DFT results

r2SCAN predicts that Nb2Ru2CN [Imma] has a volume per atom of 12.1 Å^3/atom.